First-principles data

## bare InN(0001)-2×2 surface with In adatoms, reaction NH3(g) → NH2* + H* (dissociative adsorption; NH2 goes to the In rest atom and H to the In adatom) at an adatom and the nearest rest atom (bare In and bare In), surface supercell of 1.30 nm²
r²SCAN+rVV10 results
remark: its electronic state is in doubt; the path was followed in a higher electronic state
length of the new N-In bond in the product: 2.19 Å
length of the new H-In bond in the product: 2.14 Å